Calculated properties

* a-SiO$_2$ (4.1 OH/nm²), reaction O-[C4H12NSi]* + Ru(EtCp)(dmpd) → O-Ru(EtCp)* + [C4H12NSi]dmpd (Ru(EtCp)(dmpd) = (2,4-dimethylpentadienyl)(ethylcyclopentadienyl)ruthenium) at a full inhibitor layer of bis(dimethylamino)dimethylsilane (bound by SiMe2(NMe2)2 + H* → SiC4H12N* + C2H7N; 2.1 per nm²), in-plane cell area 1.45 nm², pressure of the gas 10 Pa: transition-state theory on r2SCAN+rVV10 (remark: not checked against measurements; from a constrained structure, not a true saddle; one patch of a glass that a learned potential made; the slab has a lower form; with estimated vibrations) log10 of the pre-exponential factor for the reaction from the adsorbed state in s⁻¹ at 250 °C 13.5, log10 k$_{fwd}$ (k$_{fwd}$ in s⁻¹, adsorbed reactant) at 250 °C -24.8
* bare TiN(100), reaction Ru(dmbd)(CO)3 → Ru(CO)3* + dmbd* (Ru(dmbd)(CO)3 = tricarbonyl(2,3-dimethylbutadiene)ruthenium) at a full inhibitor layer of acetic acid (bound by AcOH → C2H3O2* + ½ H2; 5.6 per nm²), 1.78 nm² cell, gas at 10 Pa: transition-state theory on r2SCAN+rVV10 (remark: not checked against measurements; from a constrained structure, not a true saddle; its electronic state is in doubt; with estimated vibrations) log10 of the pre-exponential factor for the reaction from the adsorbed state in s⁻¹ at 250 °C 11.1, log10 k$_{fwd}$ (k$_{fwd}$ in s⁻¹, adsorbed reactant) at 250 °C -29.6
* clean (111) facet of Cu, reaction HfCp(NMe2)3 → Hf(C5H5)(NMe2)2* + NMe2* (HfCp(NMe2)3 = (cyclopentadienyl)tris(dimethylamido)hafnium) at a full inhibitor layer of butyl(dimethylamino)dimethylsilane (bound by SiMe2(nBu)(NMe2) → SiC8H20N* + ½ H2; 1.3 per nm²), less one molecule per cell,, in-plane cell area 1.48 nm², pressure of the gas 10 Pa: transition-state theory on r2SCAN+rVV10 (remark: not checked against measurements; the inhibitors move aside, over an unknown barrier; with estimated vibrations) log10 of the pre-exponential factor for the reaction from the adsorbed state in s⁻¹ at 250 °C 9.8, log10 k$_{fwd}$ (k$_{fwd}$ in s⁻¹, adsorbed reactant) at 250 °C 1.4
* a-MoO$_3$ surface (4.1 OH nm⁻²) representing the native oxide of molybdenum, reaction O-H* + HfCl4 → O-HfCl3* + HCl at a full inhibitor layer of 3-hexyne (bound by hexyne + H* → C6H11*; 2.7 per nm²), in-plane cell area 1.46 nm², pressure of the gas 10 Pa: transition-state theory on r2SCAN+rVV10 (remark: not checked against measurements; from a constrained structure, not a true saddle; one patch of a glass that a learned potential made; the products lie above the transition state; with estimated vibrations) log10 of the pre-exponential factor for the reaction from the adsorbed state in s⁻¹ at 250 °C 13.1, log10 k$_{fwd}$ (k$_{fwd}$ in s⁻¹, adsorbed reactant) at 250 °C 5.2
* non-crystalline Si$_3$N$_4$ with 4.3 surface NH$_2$ and 4.3 surface NH per square nanometer, reaction Ru(tmm)(CO)3 → Ru(tmm)(CO)2* + CO (Ru(tmm)(CO)3 = tricarbonyl(trimethylenemethane)ruthenium) at a full inhibitor layer of butylamine (bound by BuNH2 → C4H11N*; 1.7 per nm²), in-plane cell area 1.16 nm², pressure of the gas 10 Pa: transition-state theory on r2SCAN+rVV10 (remark: not checked against measurements; an unconfirmed saddle; its edge-sharing tetrahedra may be unusually reactive; one patch of a glass that a learned potential made; the reference layer relaxed to a lower form; the slab has a lower form; with estimated vibrations) log10 of the pre-exponential factor for the reaction from the adsorbed state in s⁻¹ at 250 °C 13.5, log10 k$_{fwd}$ (k$_{fwd}$ in s⁻¹, adsorbed reactant) at 250 °C -4.4
* amorphous HfO2 with 6.7 OH per nm², reaction O-H* + HfCl4 → O-HfCl3* + HCl at a full inhibitor layer of HCOOH (bound by HCOOH + OH* → CHO2* + H2O; 6.7 per nm²), less one molecule per cell,, 1.19 nm² cell, gas at 10 Pa: transition-state theory on r2SCAN+rVV10 (remark: not checked against measurements; from a constrained structure, not a true saddle; one patch of a glass that a learned potential made; with estimated vibrations) log10 of the pre-exponential factor for the reaction from the adsorbed state in s⁻¹ at 250 °C 13.1, log10 k$_{fwd}$ (k$_{fwd}$ in s⁻¹, adsorbed reactant) at 250 °C -8.4
* amorphous TiO2 with 4.1 OH per nm², reaction O-H* + MoCl5 → O-MoCl4* + HCl at a full inhibitor layer of (dimethylamino)trimethylsilane (bound by SiMe3(NMe2) + H* → SiC3H9* + C2H7N; 3.4 per nm²), less one molecule per cell,, 1.46 nm² cell, gas at 10 Pa: transition-state theory on r2SCAN+rVV10 (remark: not checked against measurements; one patch of a glass that a learned potential made; with estimated vibrations) log10 of the pre-exponential factor for the reaction from the adsorbed state in s⁻¹ at 400 °C 13.2, log10 k$_{fwd}$ (k$_{fwd}$ in s⁻¹, adsorbed reactant) at 400 °C 7.3
* clean (110) facet of W, reaction [C2H5S]* + HfCp(NMe2)3 → NMe2* + [C2H5S]Hf(C5H5)(NMe2)2 (HfCp(NMe2)3 = (cyclopentadienyl)tris(dimethylamido)hafnium) at a full inhibitor layer of ethanethiol (bound by EtSH → C2H5S* + ½ H2; 6.1 per nm²), less one molecule per cell,, in-plane cell area 1.48 nm², pressure of the gas 10 Pa: transition-state theory on r2SCAN+rVV10 (remark: not checked against measurements; from a constrained structure, not a true saddle; with estimated vibrations) log10 of the pre-exponential factor for the reaction from the adsorbed state in s⁻¹ at 250 °C 8.2, log10 k$_{fwd}$ (k$_{fwd}$ in s⁻¹, adsorbed reactant) at 250 °C -14.0
* amorphous Al2O3 with 7.2 OH per nm², reaction Mo(CO)6 → Mo(CO)5* + CO at a full inhibitor layer of ethanol (bound by EtOH + OH* → C2H5O* + H2O; 5.4 per nm²), 1.11 nm² cell, gas at 10 Pa: transition-state theory on r2SCAN+rVV10 (remark: not checked against measurements; a higher saddle may lie on the way; a surface atom is drawn up, over an unknown barrier; an unconfirmed saddle; one patch of a glass that a learned potential made; the slab has a lower form; with estimated vibrations) log10 of the pre-exponential factor for the reaction from the adsorbed state in s⁻¹ at 250 °C 12.3, log10 k$_{fwd}$ (k$_{fwd}$ in s⁻¹, adsorbed reactant) at 250 °C -15.8
* clean (0001) facet of Ru, reaction Hf(NMe2)4 → Hf(NMe2)3* + NMe2* (Hf(NMe2)4 = tetrakis(dimethylamido)hafnium) at a full inhibitor layer of butylphosphonic acid (bound by BuPO3H2 → PC4H10O3* + ½ H2; 5.7 per nm²), in-plane cell area 1.57 nm², pressure of the gas 10 Pa: transition-state theory on r2SCAN+rVV10 (remark: not checked against measurements; a structure isn't fully relaxed; a surface atom is drawn up, over an unknown barrier; from a constrained structure, not a true saddle; the reference layer relaxed to a lower form; with estimated vibrations) log10 of the pre-exponential factor for the reaction from the adsorbed state in s⁻¹ at 250 °C 8.6, log10 k$_{fwd}$ (k$_{fwd}$ in s⁻¹, adsorbed reactant) at 250 °C -55.1
* hydroxylated monoclinic ZrO2(-111), with 4.5 bridging OH per nm², reaction O-[C4H12NSi]* + Hf(NMe2)4 → O-Hf(NMe2)3* + [C4H12NSi]NMe2* (Hf(NMe2)4 = tetrakis(dimethylamido)hafnium) at a full inhibitor layer of bis(dimethylamino)dimethylsilane (bound by SiMe2(NMe2)2 + H* → SiC4H12N* + C2H7N; 2.3 per nm²), less one molecule per cell,, 1.33 nm² cell, gas at 10 Pa: transition-state theory on r2SCAN+rVV10 (remark: not checked against measurements; an unconfirmed saddle; with estimated vibrations) log10 of the pre-exponential factor for the reaction from the adsorbed state in s⁻¹ at 250 °C 13.1, log10 k$_{fwd}$ (k$_{fwd}$ in s⁻¹, adsorbed reactant) at 250 °C -23.6
* a-WO$_3$ with 4.1 OH/nm² (W native oxide model), reaction HfI4 → HfI3* + I*, in-plane cell area 1.46 nm², pressure of the gas 10 Pa: transition-state theory on r2SCAN+rVV10 (remark: this method missed its lab check on sticking probabilities; from a constrained structure, not a true saddle; one patch of a glass that a learned potential made; with estimated vibrations) log10 of the pre-exponential factor for the reaction from the adsorbed state in s⁻¹ at 250 °C 12.3, log10 k$_{fwd}$ (k$_{fwd}$ in s⁻¹, adsorbed reactant) at 250 °C 10.7